DFT results

- NbCrN (space group P4/nmm): r2SCAN meta-GGA colour CIELAB (L*) 76, colour CIELAB (a*) -1, colour CIELAB (b*) -3, colour CIELAB (C*) 3
- SnPdRhSc (space group F$\bar{4}$3m): r2SCAN meta-GGA colour CIELAB (L*) 68, colour CIELAB (a*) 0.00, colour CIELAB (b*) -4, colour CIELAB (C*) 4